Formula  Theory  Remark  Interior Al 2p3/2 BE (depth ≈ 5 Å, vs. E_vac, one-point calibration to experiment) [eV]
amorphous Al2O3 with 7.2 F per nm²  r²SCAN ΔSCF on r²SCAN+rVV10 geometries  its lab check passed, but had no case like this; one small patch, and a learned potential made the glass; the surface is metastable, as it has a lower form; its calibration, in a metal, may not carry over  81.18